Calculated properties

crystal; space group; functional; formation energy [eV/atom]
LiBSiO4; I-4, no. 82; SevenNet-l3i5 (machine-learned potential); -2.57